Computed values

scalar-relativistic r2SCAN predicts that an isolated S⁰–As⁰ atom pair (lowest electronic state found, classical scattering, repulsive part of the potential, vs. center-of-mass energy) (remark: not checked against measurements) has a momentum-transfer cross section (at 100 eV) of 3.53 Å², a momentum-transfer cross section (at 300 eV) of 2.04 Å², a momentum-transfer cross section (at 1000 eV) of 1.03 Å² and a momentum-transfer cross section (at 3000 eV) of 0.487 Å².
a collision-limit estimate on CCSD(T)//PBE0-D3(BJ) with Lindemann falloff predicts that the gas-phase reaction Rh(CH2CHCH2)(CO)2 → Rh(CH2CHCH2)(CO) + CO (remark: not checked against measurements) has a log10 of an upper bound on the rate constant in s⁻¹ (300 °C, in 100 Pa of N2) of 1.2.
r2SCAN-D4/SMD//B3LYP-D4 with no outer waters and a literature proton hydration energy gives the aqueous [Ni(OH)<sub>2</sub>(H<sub>2</sub>O)<sub>4</sub>]⁺/[Ni(OH)<sub>2</sub>(H<sub>2</sub>O)<sub>4</sub>] redox couple (remark: the same calculation in ωB97M-V/SMD missed its lab check; the method's mean absolute error on like measurements is 0.26 V) a standard reduction potential vs SHE of 0.75 V.
PBEsol on rescaled r2SCAN geometries gives the Ta-N pair (Ta on Cu's site and interstitial N) in copper (Fm-3m, No. 225) (108 atoms in the defect-free supercell) (remark: not checked against measurements; only an order of magnitude, with no vibrational entropy) a log10 of the equilibrium pairing constant (the pairs' concentration over the product of the lone atoms', all per host atom, in dilute solution at 100 °C) of 18.2 and a log10 of the equilibrium pairing constant (the pairs' concentration over the product of the lone atoms', all per host atom, in dilute solution at 400 °C) of 10.4.
transition-state theory on r2SCAN+rVV10 predicts that the reaction [C6H4N3]* + Ru(tmm)(CO)3 → [C6H4N3]Ru(tmm)(CO)2* + CO (Ru(tmm)(CO)3 = tricarbonyl(trimethylenemethane)ruthenium) at a full inhibitor layer of benzotriazole (bound by benzotriazole + NH2* → C6H4N3* + NH3; 3.4 per nm²) on amorphous Si<sub>3</sub>N<sub>4</sub> film surface with NH<sub>2</sub> and NH site densities of 4.3 and 4.3 nm⁻², respectively (cell footprint 1.16 nm², gas pressure set to 10 Pa) (remark: not checked against measurements; from a constrained structure, not a true saddle; its edge-sharing tetrahedra may be unusually reactive; one patch of a glass that a learned potential made; the final products' energy is unknown; the slab has a lower form; with estimated vibrations) has a log10 of the net rate per site in s⁻¹, ignoring competing reactions (150 °C) of -41.5, a log10 of the net rate per site in s⁻¹, ignoring competing reactions (250 °C) of -33.6 and a log10 of the net rate per site in s⁻¹, ignoring competing reactions (350 °C) of -28.2.
ωB97X-D3(BJ) gives the reactant-side complex (gas-phase oxidative addition, Ru(CO)<sub>4</sub> + SiH<sub>2</sub>Cl<sub>2</sub> → RuH(SiHCl<sub>2</sub>)(CO)<sub>4</sub>) (S = 0) a Si-H distance (bond that the reaction breaks) of 1.47 Å, a Si-H Mayer bond order (bond that the reaction breaks) of 0.95, a Ru-Si distance (bond that the reaction forms) of 3.44 Å, a Ru-Si Mayer bond order (bond that the reaction forms) of 0.04, a Ru-H distance (bond that the reaction forms) of 3.43 Å and a Ru-H Mayer bond order (bond that the reaction forms) of 0.00.
r2SCAN+rVV10 gives the reaction CH3(g) + H* → CH4(g) (abstraction by a radical) at a surface P atom on H:InP(001)-2×2 (one hydrogen atom per dimer, 1.39 nm² surface cell) a C-H distance at the transition state (a bond that the reaction forms) of 1.93 Å, a P-H distance at the transition state (a bond that the reaction breaks) of 1.45 Å and a lower bound on the transition state's imaginary frequency of 92 cm-1.
r2SCAN+rVV10 predicts that the band of the W-O stretch of O bonded to W (mixed with the bend of OH bonded to two Hf; one mode per cell) at the reacting site after the step O-H* + WF6 → O-WF5* + HF on HfO<sub>2</sub>(-111) (monoclinic, hydroxylated, terminal OH 2.3/nm², bridging OH 2.3/nm²) (A<sub>cell</sub> = 1.3 nm²) (remark: such values missed their lab check in r2SCAN+rVV10; the product may have lower forms) has a harmonic wavenumber of 999 cm-1 and a harmonic wavenumber with D in place of H of 996 cm-1.
DFT-HSE06 gives Sn_Ga+F near the a-SiO<sub>2</sub>/a-InGaZnO<sub>4</sub> interface (model 2) (at a depth of 2.5 Å in amorphous InGaZnO<sub>4</sub> from interface 1) (remark: one site in one model; includes a wider rearrangement of the stack; not checked against measurements) a binding energy (positive if bound) relative to interstitial F 7.0 Å into the amorphous InGaZnO4 (Fermi level at mid-gap of amorphous InGaZnO4) of 0.27 eV and a binding energy (positive if bound) relative to interstitial F 7.0 Å into the amorphous InGaZnO4 (Fermi level at the CBM of amorphous InGaZnO4) of 0.27 eV.
PBEsol ΔSCF on r2SCAN+rVV10 geometries gives a surface O atom (bonded to H and Si; 0.8 Å below the adsorbate-free surface's top heavy atom) beside reacted hexafluoroacetylacetone (enol) (split into C5HF6O2 (on Si) and H (on O)) on SiO<sub>2</sub> (amorphous, dried, strained and exposed Si, free OH: 1.4/nm²) (surface concentration Γ = 0.69 nm⁻²) (remark: its lab check passed, but had no case like this; one small patch, and a learned potential made the glass; the surface is metastable, as it has a lower form; other products may be lower) a core-level O 1s binding energy (from the vacuum level of the adsorbate-free surface, calibrated to one measured line) of 538.25 eV and a core-level O 1s binding-energy shift (relative to the substrate's own line) of 0.08 eV.
PBE0-D3(BJ)//ωB97X-D3(BJ) predicts that gaseous Mo(NtBu) (name: (tert-butylimido)molybdenum) (remark: not checked against measurements) has an anion vertical detachment energy of 0.67 eV.
vdW-DF2 predicts that AlEt3 adsorbed on Ru(0001), with a full layer of H in fcc hollows (coverage 0.99 per nm², intact) (remark: not checked against measurements; counts from the monomer, though the vapour can be largely dimers) has an adsorption energy (negative if bound) of -0.69 eV.
scalar-relativistic r2SCAN predicts that an isolated pair of neutral V and Ge atoms (lowest electronic state found, spin-unrestricted) has an expectation value of S² (2 Å apart) of 4.37 and an expectation value of S² (2.2 Å apart) of 4.38.
optB88-vdW//rev-vdW-DF2 predicts that the reaction Al(CH3)2(Cp)* → Al(CH3)(Cp)* + CH3* on Al/Co-terminated CoAl(110) (remark: this method puts whole depositions too far uphill) has a reaction energy (each species adsorbed separately) of -1.39 eV.
DFT-r2SCAN gives Cu at the Σ13 (510)[001] symmetric tilt grain boundary in bcc Mo (substitutional at a Mo site 1.3 Å from the GB plane, one solute per 0.76 nm²) (remark: this method missed its lab check) a segregation energy from a substitutional site in bulk Mo (negative if bound) of -0.94 eV.
r2SCAN+rVV10 predicts that a freestanding (111)-oriented monoclinic ZrO<sub>2</sub> (P21/c) thin film with a thickness of 5 cation layers (adsorbate: O as peroxide, atoms added per face per cell: 4, cell area: 49 Å²) (remark: not checked against measurements) has a surface stress along the cell's 7.33 Å edge (positive if tensile) of 0.30 N/m, a surface stress perpendicular to the cell's 7.33 Å edge (positive if tensile) of -0.22 N/m and a magnitude of the shear surface stress along the cell's 7.33 Å edge of 0.98 N/m.
scalar-relativistic r2SCAN gives an isolated Ba⁰–W⁰ atom pair (energetically most favorable electronic state identified) a highest occupied orbital energy (2.6 Å apart) of -2.62 eV.
r2SCAN+rVV10 gives a parallel bilayer of MoSe2 in AbA BcB stacking (at -4% biaxial strain, sites lettered from the bottom, anions in capitals) (remark: not checked against measurements) an electron transfer from the lower layer to the upper of 0.99 ×10¹² cm⁻².
ωB97M-V/C-PCM//B3LYP-D4 predicts that the aqueous cleavage of the Si-Si bond of Si(OH)F2-SiH3 (a cluster model of silicon) by F⁻ (3 further explicit waters, etchant at 1 mol/L, associative path) (remark: this method missed its lab check; in ωB97M-V/SMD it lies below a neighboring minimum, so is no barrier from that side) has a Gibbs energy of the first transition state relative to the separated reactants (Si-F forms, 25 °C) of 11.8 kJ/mol.
B2GP-PLYP-D3(BJ)//ωB97X-D3(BJ) predicts that the gas-phase dissociative ionization e⁻ + Mo(NtBu)2Me2 → Mo(NtBu)Me2 + NtBu⁺ (rearranged) + 2 e⁻ (remark: not checked against measurements; the double hybrid and the other functionals disagree) has a thermochemical threshold energy at 0 K of 11.75 eV.
a collision-limit estimate on ωB97M-V//PBE0-D3(BJ) predicts that the gas-phase reaction Zr(CF3)(NMe2)3 → Zr(NMe2)3 + CF3 (remark: not checked against measurements) has a log10 of an upper bound on the high-pressure rate constant in s⁻¹ (200 °C) of -19.2, a log10 of an upper bound on the high-pressure rate constant in s⁻¹ (300 °C) of -12.5 and a log10 of an upper bound on the high-pressure rate constant in s⁻¹ (400 °C) of -7.8.
rev-vdW-DF2 predicts that the reaction Rh(cyclo[C(CHCH3)CHCHCHCH])* → Rh* + cyclo[C(CHCH3)CHCHCHCH]* on Rh(111) has a Rh-C distance in the transition state (breaking bond) of 2.57 Å, a magnitude of the transition state's imaginary frequency (rigid slab) of 32 cm-1, a net Bader charge on the adsorbate in the transition state of -0.22 e and a zero-point correction to the forward barrier of -0.02 eV.
harmonic transition-state theory on optB88-vdW//rev-vdW-DF2 gives the elementary step SiFN(CH<sub>3</sub>)<sub>2</sub>* → N(CH<sub>3</sub>)<sub>2</sub>* + SiF* on CoSi(100) with mixed Co/Si termination (remark: the same calculation in rev-vdW-DF2 missed its lab check on barriers) a log10 of the forward rate constant in s⁻¹ (200 °C) of 3.0, a log10 of the forward rate constant in s⁻¹ (300 °C) of 4.8, a log10 of the forward rate constant in s⁻¹ (400 °C) of 6.1 and a log10 of the backward rate constant in s⁻¹ (300 °C, per site at unit coverages) of 7.2.
r2SCAN with HSE06 band edges predicts that Sr<sub>Mg</sub> in rock-salt magnesium monoxide (remark: a further charge may be stable) has a highest stable charge of 1 e and a lowest stable charge of 0.00 e.
transition-state theory on optB88-vdW//r2SCAN+rVV10 predicts that the reaction Hf(NMe2)4 → C8H23HfN4* + H* (by C-H scission; Hf(NMe2)4 = tetrakis(dimethylamido)hafnium) at a full inhibitor layer of pyrrole (bound by pyrrole → C4H4N* + ½ H2; 4.7 per nm²), less one molecule per cell, on bare W(110) (1.48 nm² cell, gas at 10 Pa) (remark: not checked against measurements; with estimated vibrations) has a log10 of the rate constant of the reaction from the adsorbed state in s⁻¹ (250 °C) of 2.0.
scalar-relativistic Hartree-Fock predicts that an isolated He⁰–F⁰ atom pair (lowest potential curve found, separated-atom asymptote set to zero) (remark: not checked against measurements) has an interaction energy (0.6 Å apart) of 25.40 eV, an interaction energy (0.7 Å apart) of 17.25 eV, an interaction energy (0.8 Å apart) of 12.96 eV, an interaction energy (0.9 Å apart) of 9.255 eV, an interaction energy (1 Å apart) of 6.389 eV and an interaction energy (1.1 Å apart) of 4.376 eV.
ωB97X-D3(BJ) gives gaseous HfCpH2⁺ (singlet, cation of: (cyclopentadienyl)dihydridohafnium) a shortest Hf-C distance (center to ligand) of 2.410 Å, a longest Hf-C distance (center to ligand) of 2.430 Å, a Hf-H distance (center to ligand) of 1.816 Å, a Cp-Hf-H angle of 105 degrees and a H-Hf-H angle of 110 degrees.
PBEsol on HSE06 geometries predicts that interstitial N in bixbyite In2O3 (Ia-3) (charge +1, spin 1, about C1 symmetry, nucleus: In with 6 O at 2.07 to 2.25 Å, 2.94 Å from the atom with the most spin) has a quadrupole coupling eQVzz/h of ¹¹⁵In of 243 MHz and a net spin on the atom (in its Voronoi cell) of 0.014 electrons.
r2SCAN with HSE06 band edges predicts that Cl<sub>C</sub> in 3C-carborundum (F-43m, No. 216) (remark: an unsure finite-size correction) has a zero phonon line (hole capture at charge +2) of 1.45 eV, a relaxation energy (hole capture at charge +2) of 0.15 eV, a mean phonon energy (hole capture at charge +2) of 77 meV, a lower bound on the Huang Rhys factor (hole capture at charge +2) of 1.9, a classical barrier to nonradiative capture (hole capture at charge +2) of 2.93 eV and an emission width at 300 K (hole capture at charge +2) of 0.26 eV.
ωB97M-V/SMD//B3LYP-D4 gives the third transition state in the aqueous cleavage of the Si-O bond of Si(OH)F2-OH by acid hydrolysis with H3O⁺ (3 further explicit waters, etchant at 1 mol/L, associative path; at this point: H transfer) a Si-O Wiberg bond order (bond to the leaving group) of 0.40, an intrinsic atomic orbital charge on the central Si of 2.01 e and an intrinsic atomic orbital charge on the leaving O of -0.69 e.
DFT-PBEsol gives a C<sub>O</sub>-V<sub>O</sub> pair in corundum (aluminium oxide) (ground-state configuration along the migration path) (remark: a rival form or path lies close; not checked against measurements) a relaxation volume (charge -2, Fermi level at the valence band top) of 10.2 Å³ and a relaxation volume (charge -2, Fermi level at the conduction band bottom) of -6.2 Å³.
TASK on r2SCAN+rVV10 geometries gives the TaN/Al<sub>0.67</sub>Sc<sub>0.33</sub>N/TaN stack in short circuit ((0001)-oriented wurtzite film, Ta-terminated (111) electrodes) (monodomain ordered-alloy ferroelectric (zigzag minority-cation chains) 8 cation layers thick, B1 TaN constrained to its in-plane lattice, abrupt interfaces) (remark: not checked against measurements; the electrode is strained by up to 5.4%; a band edge is near the Fermi level in r2SCAN+rVV10, so carriers may spill into the film) an out-of-plane electric field in the film (negative if it opposes the polarization) of -4.4 MV/cm.